DFT results

| Crystal | Space group | System | Theory | Result |
|---|---|---|---|---|
| SrRu2O6 | P63/mcm | (0001) surface, ending in half a plane of Sr over 3 O | DFT-r2SCAN | outer atoms move out from slab middle (Sr) -0.51 Å |
| CaC2-type YC2 | - | (110)-oriented surface, terminated by YC2 over YC2 | DFT-r2SCAN | outer atoms move out from slab middle (Y) -0.15 Å; outer atoms move out from slab middle (C) 0.07 Å |
| MgCN2 | P63/mmc | (10-10)-oriented surface, terminated by CN2 over 2 Mg | DFT-r2SCAN | outer atoms move out from slab middle (C) -0.03 Å; outer atoms move out from slab middle (N) -0.06 Å |
| Hf2Pt3 | I4/mmm | (110) surface, ending in Hf2Pt3 over Hf2Pt3 | DFT-r2SCAN | outer atoms move out from slab middle (Hf) -0.04 Å |
| 2H-AgNiO2 | P63/mmc | (0001) surface, ending in half a plane of Ag over O | DFT-r2SCAN | outer atoms move out from slab middle (Ag) -0.35 Å |
| Ag2MgF8 | P21/c | (010) surface, ending in F over half a plane of F, AgF, half a plane of F and Mg | DFT-r2SCAN | outer atoms move out from slab middle (F) -0.07 Å |
| Ba6As3P | P21/c | (001)-oriented surface, terminated by half a layer of Ba2As2 over 2 Ba | r²SCAN+rVV10 | outer atoms move out from slab middle (As) -0.60 Å; outer atoms move out from slab middle (Ba) 0.04 Å |
| Zr2TiN | Immm | (001) surface, ending in Zr over TiN | DFT-r2SCAN | outer atoms move out from slab middle (Zr) -0.08 Å |